DFT results

Crystal & Symmetry & System & Functional & Remark & Formation energy [eV/atom] \\
\hline
PdNiAuIn$_{2}$ & P3m1 & - & MACE-MPA-0 (machine-learned potential) & - & -0.23 \\
PtNiAl3 & P21/m & - & PBEsol & - & -0.80 \\
Sn3Cu2Ag & R-3c & - & HSE06 & - & 0.05 \\
LaZrPd$_{2}$ & P4/mmm & - & LDA & doubtful: it includes the strain energy of another functional's geometry & -0.63 \\
Pt$_{9}$CuZn$_{2}$ & P4/mmm & - & PET-OMAD-S (machine-learned potential) & - & -0.25 \\
BaSr2Te3 & C2/c & - & PBEsol & - & -1.75 \\
HfPTe & Immm & - & r2SCAN & - & -0.96 \\
CaLa$_{2}$As$_{2}$ & P4/mbm & - & HSE06 & doubtful: it includes the strain energy of another functional's geometry & -1.42 \\
Mg2Cd3S4Te & I-4m2 & - & PBEsol & - & -0.88 \\
Y3ZnN & Cmcm & - & HSE06 & doubtful: it includes the strain energy of another functional's geometry & -0.85 \\
ZrSn$_{3}$Se$_{8}$ & P2/m & - & rev-vdW-DF2 & - & -0.54 \\
Hf$_{2}$TiTe$_{6}$ & R$\bar{3}$ & two-dimensional crystal, 1 layer thick & r2SCAN+D3(BJ)-ATM+SOC & doubtful: it includes the strain energy of another functional's geometry & -0.84 \\
CaSc4Ni5 & P4/mmm & - & BEEF-vdW & doubtful: it includes the strain energy of another functional's geometry & -0.43 \\
Pt$_{8}$PdAl$_{2}$ & C2/m & - & PET-OMat-S (machine-learned potential) & - & -0.49 \\
Nb2Co2In & P4/mbm & - & LDA & doubtful: it includes the strain energy of another functional's geometry & -0.20 \\
Sr$_{8}$BiSb$_{3}$O$_{2}$ & Amm2 & - & r2SCAN & - & -1.80 \\
Ba$_{2}$Pt$_{6}$GeAs & R$\bar{3}$m & - & HSE06 & doubtful: it includes the strain energy of another functional's geometry & -0.81 \\
Al$_{2}$SeS$_{2}$ & Cc & - & r2SCAN & - & -1.17 \\
In$_{2}$Ga$_{2}$Al$_{2}$PN$_{5}$ & C2 & - & PET-OMat-S (machine-learned potential) & - & -0.46 \\
Hf$_{6}$ZrTiN$_{2}$ & Fm$\bar{3}$m & - & HSE06 & - & -0.70 \\
Ta$_{2}$PtGe$_{2}$ & C2/m & - & vdW-DF3-opt2 & - & -0.27 \\
ZnCd$_{3}$As$_{4}$O$_{14}$ & P1 & - & PBEsol & - & -1.30 \\
Al$_{5}$GaNP$_{3}$As$_{2}$ & Pm & - & PBEsol & - & -0.47 \\
LaCoSb$_{2}$ & P4/nmm & - & HSE06 & doubtful: it includes the strain energy of another functional's geometry & -0.84 \\